Simulation summary

| compound | symmetry | method | remark | ΔE_f [eV per atom] |
|---|---|---|---|---|
| BaCuCrS3 | P21/m | r2SCAN+rVV10 | doubtful: it includes the strain energy of another functional's geometry | -1.4 |
| Hf₄AuC₂P | P6̄m2 | optPBE-vdW | doubtful: it includes the strain energy of another functional's geometry | -1.0 |